Computed values

## amorphous SiO₂ surface with OSiMe3 and OH densities of 2.1 and 2.1 nm⁻², respectively, O atom (in C2HF3O2; bonded to H and C; donating an H bond to O) of reacted CF3COOH (turned into C3H4F3O2 (with CH3 from the slab, on Si)), coverage 0.69 × 10¹⁴ cm⁻²
HSE06 ΔSCF on r2SCAN+rVV10 geometries results
remark: not checked against measurements; one small patch, and a learned potential made the glass; the surface is metastable, as it has a lower form; other products may be lower
ΔE_B(O 1s) referenced to gas-phase CF₃COOH (O bonded to H and C): -3.43 eV

## V_O near the a-HfO₂/a-SiO₂ interface, 0.6 Å into the amorphous HfO2 from interface 2, total charge +2, reaction: H in the O vacancy + H on a nearby anion → the vacancy + H2
r2SCAN + harmonic transition-state theory results
remark: one path at one site in one model; may include a change elsewhere in the stack; an end point may not be fully relaxed; the reactants have a lower arrangement; only H's modes are counted; no tunnelling; not checked against measurements
deuterium kinetic isotope effect (k_H/k_D) on the forward rate constant at 125 °C: 3.6
deuterium kinetic isotope effect (k_H/k_D) on the forward rate constant at 400 °C: 2.2

## MgZnO₂ in space group Pmc2₁ doped to 2.6×10²¹ cm⁻³ with Al on the Zn sublattice (12.5% of sites), periodically doped ordered alloy, neutral impurities, r2SCAN cell parameters from before doping, excluding SOC
LAK on r2SCAN geometries results
remark: not checked against measurements
penetration of the Fermi level into the conduction band of the impurity-free host with as many electrons in a uniform positive background: 1.561 eV

## GaAs(001)-c(4×4)α, otherwise clean, reaction H2(g) + Cl* → H* + HCl(g) (exchange with a surface group; the molecule's H atom bonds to the surface group's Cl atom, and the rest of the molecule stays on the surface) at a surface Ga atom, one neighbouring As carries H, the dimer sits mid-block, 1.28 nm² cell
transition-state theory on r2SCAN+rVV10 results
remark: not checked against measurements
log10 r (r in s⁻¹ per free site), from the gas phase at 1 Torr and 400 °C: -6.5
log10 r (r in s⁻¹ per free site), from the gas phase at 1 Torr and 550 °C: -4.5
log10 r (r in s⁻¹ per free site), from the gas phase at 1 Torr and 700 °C: -3.1